Task: estimate the r2SCAN+rVV10 result for the etch step *HfCl + HCl(g) → *HfCl-Cl + H (on 1 O), where Cl is shared with Hf (HCl splitting its H-Cl bond; once the site has reacted with 1 HCl) on clean (-111) facet of m-HfO2 (cell area 1.31 nm²) (remark: the saddle covers only a later part of the step).
Answer: Hf-Cl separation at the saddle point (bond formed in the reaction) 2.75 Å, Cl-H separation at the saddle point (bond broken in the reaction) 2.20 Å and lower bound on ν‡, the imaginary frequency at the saddle point 33 cm^-1